First-principles data

## Sc5Si3 in contact with SiGe(110)
r²SCAN results
interface energy: 0.542 J/m²

## CaCd2Sb2(10-11) [P-3m1] covered by InGaSb2(001) [P-4m2] [zincblende (100)]
r2SCAN+rVV10 with HSE06 band edges results
hole barrier from InGaSb2 into CaCd2Sb2: 0.0298 eV
electron barrier from CaCd2Sb2 into InGaSb2: -0.437 eV

## Ag(111) [Fm-3m] deposited on BaTe(100) [Fm-3m]
r2SCAN+rVV10 results
remark: this method failed a lab check: work of separation
ideal work of separation (W_sep): 0.792 J/m²

## Ti2AlC(0001) [P6_3/mmc]/Zn2PN3(100) [Cmc2_1]
r2SCAN+rVV10 with HSE06 band edges results
remark: this method failed a lab check: a barrier's change between two metals on one substrate
n-type SBH: 1.48 eV
p-type SBH: 2.73 eV

## Fm-3m NbN(100) on F-43m GaP(110)
r2SCAN+rVV10 with HSE06 band edges results
remark: this method failed a lab check: a barrier's change between two metals on one substrate
n-type SBH: 1.42 eV
p-type SBH: 0.791 eV

## MgB7(001) [Imma] covered by NaO(0001) [P-62m]
r2SCAN+rVV10 with HSE06 band edges results
hole barrier from NaO into MgB7: -1.49 eV
electron barrier from MgB7 into NaO: 0.336 eV

## Fm-3m ThN(100) on Fm-3m MgS(100)
r2SCAN+rVV10 results
shortest film–substrate distance: 2.33 Å
interfacial dipole: -1.08 eV

## Zr2InN(0001) [P6_3/mmc] deposited on Cu2HgGeS4(001) [I-42m]
r2SCAN+rVV10 results
shortest film–substrate distance: 2.48 Å
interfacial dipole: -0.420 eV